Calculated properties

AM05 run on aluminium hydride (AlH3) (space group R-3c, #167), (11-20) surface plane, 11.2 Å thick layer finished: ionization potential (IP) = 6.34 eV
PBE+D3(BJ) run on ordered Na0.75Li0.25S (space group P-6m2, #187), (11-20) surface plane, 6.5 Å thick layer finished: ionization potential (IP) = 4.17 eV
LDA run on Al2AsSb (space group P-4m2), (100) surface, 19.1 Å film finished: ionization potential (IP) = 5.09 eV
optB86b-vdW run on ordered Mo0.5W0.5S2, 2D sheet finished: ionization potential (IP) = 6.00 eV